Simulation summary

formula	space group	method	density of states within about 0.2 eV of the Fermi level [states/eV per atom]
Cd2La2Sb2N	I4/mmm	LDA	0.376